First-principles data

trigonal MoSi5C6 (P3m1, No. 156), neutral Si vacancy (V_Si) (site 3 of 5), 48-atom cell; hybrid DFT (HSE06); near-Fermi-level density of states (DOS, window half-width ≈ 0.4 eV) 0.129 states/eV per atom